Computed values

1. aluminum nitride, Ni-for-Al substitution, charge 0, spin 3/2, about C3v symmetry, nucleus: Al with 4 N at 1.88 to 1.90 Å, 3.11 Å from the atom with the most spin, mean of 6 alike: DD-PBE0 on HSE06 geometries (remark: the isotropic part lacks core polarization) isotropic ²⁷Al HFCC 0.71 MHz, ²⁷Al anisotropic hyperfine constant b (A∥ = a + 2b) 0.59 MHz
2. alpha-aluminum oxide, Ca-for-Al substitution neighboring a Zn-for-Al substitution, charge -1, spin 1/2, about C1 symmetry, nucleus: Al with 6 O at 1.85 to 1.96 Å, 1.91 Å from the atom with the most spin: HSE06 (remark: the isotropic part lacks core polarization) isotropic ²⁷Al HFCC -10.3 MHz, ²⁷Al anisotropic hyperfine constant b (A∥ = a + 2b) 2.02 MHz